O₇Sr₃Zr₂ (space group I4/mmm, tetragonal) was studied in PBE, where its mh* (harmonic average over directions) equals 1.421 m_0.